Crystal  Space group  Case  Theory  Result  lab value
KAgO2  C2/m  -  MS-PBEl  calculated smallest valence-to-conduction band gap at the same k-point 1.742 eV  -
tetragonal BeHg2Zn2Se5  I-4m2  uniaxial strain ε = +2.4% along [100]  N12-SX  calculated smallest valence-to-conduction band gap at the same k-point 1.317 eV  -
orthorhombic Sc2Ga3N5  Imm2  -  GGA-PBEsol  calculated smallest valence-to-conduction band gap at the same k-point 2.552 eV  -
tetragonal tungsten trioxide  P4/nmm  under +1.5% shear between [001] and [110]  GLLB-SC  calculated smallest valence-to-conduction band gap at the same k-point 2.185 eV  unstrained WO3 (P21/c): smallest direct gap 3.5 eV (direct optical gap, photoelectrochemical)
trigonal TiSnPtSe6  P312  3 GPa  HSE  calculated smallest valence-to-conduction band gap at the same k-point 0.565 eV  -
orthorhombic In3AlSbAs3  Pmm2  2 GPa  CAM-B3LYP  calculated smallest valence-to-conduction band gap at the same k-point 2.890 eV  -
Sn3S5Se  P31m  -1.5% biaxial strain in the (0001) plane  HLE17  calculated smallest valence-to-conduction band gap at the same k-point 1.908 eV  -
hexagonal KBaSb  P6_3/mmc  -  PBE0-1/3  calculated smallest valence-to-conduction band gap at the same k-point 1.952 eV  -
tetragonal KLiSe  P4/nmm  -  GW (G₀W₀@PBEsol)  calculated smallest valence-to-conduction band gap at the same k-point 4.214 eV  -
trigonal Al3NP2  P3m1  under biaxial strain of -3% in the (0001) plane  HSE  calculated smallest valence-to-conduction band gap at the same k-point 0.652 eV; total energy per atom referenced to zero strain 21.33 meV per atom; half-trace of the in-plane stress tensor (compression negative) -7.150 GPa  -
monoclinic Zn2PbSiN4  Pm  -  HSE  calculated smallest valence-to-conduction band gap at the same k-point 0.385 eV  -
monoclinic BaSrMgB2S6  Cm  under biaxial strain of -2% in the (100) plane  HSE  calculated smallest valence-to-conduction band gap at the same k-point 2.588 eV  -
monoclinic LiSnBr3  P2_1/m  -  HSE  calculated smallest valence-to-conduction band gap at the same k-point 3.521 eV  -
rhombohedral Ga2Al5As2Sb5  R3m  uniaxial strain ε = -1.2% along [0001]  r²SCAN  calculated smallest valence-to-conduction band gap at the same k-point 0.714 eV  -
trigonal CsRb2Br3  P-3m1  -  HSE  calculated smallest valence-to-conduction band gap at the same k-point 5.401 eV  -
bcc sulfur hexafluoride  -  8 GPa  HISS  calculated smallest valence-to-conduction band gap at the same k-point 11.11 eV  -